{"formula": "P-3m1 PtSe2(0001) on F-43m ZnSe(110)", "xc": "r2SCAN+rVV10", "closest atomic contact across the interface [angstrom]": 3.29, "potential step due to the interface dipole [eV]": 0.10}
{"formula": "InAlP (In fraction 0.625)–AlAs heterointerface, coherently strained to (001)-oriented GaAs", "xc": "HSE06+SOC", "CBM of AlAs relative to In0.625Al0.375P [eV]": -0.120, "VBM of In0.625Al0.375P relative to AlAs [eV]": -0.094, "calculated band gap Eg of In0.625Al0.375P [eV]": 2.185, "calculated band gap Eg of AlAs [eV]": 1.971}
{"formula": "WC(10-10) [P-6m2]/Ir2P(100) [Fm-3m] junction", "xc": "r2SCAN+rVV10", "ideal work of separation [J/m²]": 6.56, "closest atomic contact across the interface [angstrom]": 2.11, "work function of WC minus that of Ir2P [eV]": 0.52}
{"formula": "InAlP (In fraction 0.375)–MgSSe (Se fraction 0.3125) heterointerface, coherently strained to (110)-oriented Ge", "xc": "HSE06+SOC", "VBM of In0.375Al0.625P relative to MgS0.6875Se0.3125 [eV]": 1.477, "calculated band gap Eg of In0.375Al0.625P [eV]": 2.193, "calculated band gap Eg of MgS0.6875Se0.3125 [eV]": 3.992}
{"formula": "MoSe2/HfNCl vdW heterojunction", "xc": "HSE06 with r2SCAN's spin-orbit shift", "calculated band gap Eg of HfNCl [eV]": 3.373, "calculated band gap Eg of MoSe2 [eV]": 1.795}
{"formula": "Sb2Te(0001) [P-3m1]/Hf2N2S(0001) [P-3m1] junction", "xc": "r2SCAN+rVV10", "remark": "this method failed a lab check: work of separation", "ideal work of separation [J/m²]": 0.38}
{"formula": "P42/mnm MnF2(110) on Pmn21 AgCd2GaS4(100)", "xc": "r2SCAN+rVV10", "ideal work of separation [J/m²]": 0.68, "closest atomic contact across the interface [angstrom]": 2.30, "potential step due to the interface dipole [eV]": 0.27}
{"formula": "crystalline Ru3Mo/a-HfO2 stack", "xc": "r2SCAN", "remark": "a learned potential made the glass", "work function of the metal surface exposed by separating the interface [eV]": 4.727, "ideal work of separation with unrelaxed surfaces [J/m²]": 1.994}
{"formula": "crystalline ZrAlN2/a-HfO2 stack, interfacial oxygen 4.5 nm⁻²", "xc": "r2SCAN", "remark": "a learned potential made the glass; this method failed its lab check", "EWF [eV]": 3.715}
{"formula": "ScAl3C3(0001) [P63/mmc]/ZnO(0001)A [P63mc] junction", "xc": "r2SCAN+rVV10", "ideal work of separation [J/m²]": 4.14, "closest atomic contact across the interface [angstrom]": 1.99, "potential step due to the interface dipole [eV]": -1.62}
{"formula": "Fm-3m Pt(111) on P63/mmc BN(0001)", "xc": "r2SCAN+rVV10 with HSE06 band edges", "remark": "this method failed a lab check: a barrier's change between two metals on one substrate", "electron barrier height [eV]": 3.75, "hole barrier height [eV]": 1.77}
{"formula": "R-3m LaSb5O12(10-14) on P-4m2 InGaAs2(100) [zincblende (110)]", "xc": "r2SCAN+rVV10", "ideal work of separation [J/m²]": 0.69, "closest atomic contact across the interface [angstrom]": 1.83, "potential step due to the interface dipole [eV]": -0.35}
{"formula": "I41/amd HfSiO4(100) on Imma Zn2SnO4(001) [spinel (100)]", "xc": "r2SCAN+rVV10 with HSE06 band edges", "VBM of HfSiO4 relative to Zn2SnO4 [eV]": -2.00, "CBM of HfSiO4 relative to Zn2SnO4 [eV]": 2.47}
{"formula": "Fddd TiGe2(010) on R-3c Ga2O3(0001)", "xc": "r2SCAN+rVV10 with HSE06 band edges", "remark": "this method failed a lab check: a barrier's change between two metals on one substrate", "electron barrier height [eV]": 0.99, "hole barrier height [eV]": 3.65}
{"formula": "P4/nmm LaOF(001) on I4/mmm Ca4Bi2O(001)", "xc": "r2SCAN+rVV10 with HSE06 band edges", "VBM of LaOF relative to Ca4Bi2O [eV]": -4.08, "CBM of LaOF relative to Ca4Bi2O [eV]": 1.39}
{"formula": "film of Rh(001) on LiF(110) (rock salt type)", "xc": "r2SCAN+rVV10", "remark": "this method failed a lab check: a work of adhesion's change between two substrates", "ideal work of separation [J/m²]": 0.72, "work of adhesion (capped at twice the metal surface energy) [J/m²]": 0.72, "θc [°]": 140}